Calculated properties

r2SCAN meta-GGA run on lanthanum iridium platinum germanide LaIrPtGe2 (No. 129) finished: energy of formation = -0.98 eV per atom
r2SCAN meta-GGA run on Li6BiSb (R-3m) finished: distance to the next valence band = 0.00 eV